Calculated properties

[DD-RSH-CAM] tetragonal PbTiO3, C-on-O substitution, Wyckoff position 2c, coordinated by 2 Ti at an average distance of 1.97 Å: distance from the C atom to its nearest neighbour, O (charge +6) = 1.26 Å, displacement of the C atom from the lattice site (charge +6) = 2.07 Å
[HSE06 hybrid DFT] MgZnO2 in Pmc21, C on O's site, an ordered alloy, on the 2a site with 2 Mg + 2 Zn neighbours at a mean 1.98 Å: distance from the C atom to its nearest neighbour, O (charge +6) = 1.28 Å, displacement of the C atom from the lattice site (charge +6) = 2.09 Å, distance from the C atom to its nearest neighbour, O (charge +4) = 1.28 Å, displacement of the C atom from the lattice site (charge +4) = 2.07 Å, distance from the C atom to its nearest neighbour, O (charge +3) = 1.28 Å, displacement of the C atom from the lattice site (charge +3) = 2.24 Å
[DD-RSH-CAM] HfZrO4 in P2_1, monoclinic, C-on-Zr substitution, alloy with an ordered atomic arrangement (remark: this charge state isn't settled): distance from the C atom to its nearest neighbour, O (charge +4) = 1.23 Å, displacement of the C atom from the lattice site (charge +4) = 1.17 Å